* tetragonal PtHg (P4/mmm): r²SCAN λ⟨ω²⟩ 16.6 meV², ω_log (r2SCAN) 8.0 meV